First-principles data

At the rSCAN level, Mo2TaNb (Fm-3m, cubic) (remark: doubtful: it includes the strain energy of another functional's geometry) shows an enthalpy of formation of -0.16 eV per atom.